First-principles data

When Rb2Ag4Co2O5 (space group P21/c) is calculated with r2SCAN, the largest spin moment on one atom is 2.490 μB.